DFT results

Bi₈Ge₇NiSe₂₀ in P3m1 by r2SCAN+rVV10 -> mean atomic volume 25.7 Å³/atom
Hf₂MgN₃ in C2/m by r2SCAN -> mean atomic volume 11.2 Å³/atom